DFT results

Crystal, Space group, Method, 400–700 nm absorption cross section per volume of a sphere in water in the small-particle limit [μm²/μm³], 700–1350 nm absorption cross section per volume of a sphere in water in the small-particle limit [μm²/μm³]
ZrAg2Zn, F-43m, r2SCAN, 22, 6.5
Mg5Au6In, Immm, r2SCAN, 7.8, 2.2
La4ON2, R-3m, r2SCAN+rVV10, 26, 12
tetragonal intermetallic PdPt6Sn, "P4/mmm, no. 123", r2SCAN, 15, 4.2
monoclinic hafnium tantalum carbide HfTa5C5, "C2/m, no. 12", r2SCAN, 14, 5.9
BaCaPtAl, R3m, r2SCAN+rVV10, 43, 7.3
hexagonal gold tantalum sulfide AuTaS2, "P6_3/mmc, no. 194", r2SCAN, 11, 2.7
orthorhombic intermetallic Zr2ZnIn5, "Pbam, no. 55", r2SCAN, 12, 7.0
Ti4Mo5, C2/m, r2SCAN, 10, 4.1
tetragonal intermetallic TaNi2Pt, "I-4m2, no. 119", r2SCAN, 7.4, 3.5
triclinic intermetallic Ca2In5Sn5, "P-1, no. 2", r2SCAN, 10, 2.6
orthorhombic intermetallic LaNi2Al, "Pmmn, no. 59", r2SCAN, 19, 4.5
tetragonal niobium platinum germanide Nb9Pt4Ge, "I4/mcm, no. 140", r2SCAN, 11, 3.4
orthorhombic intermetallic Ca5Ga6, "Cmmm, no. 65", r2SCAN, 22, 7.4
monoclinic intermetallic Au3ZnGa, "P2_1/m, no. 11", r2SCAN, 13, 2.4
orthorhombic intermetallic TiPdPt4, "Cmmm, no. 65", r2SCAN, 8.9, 3.5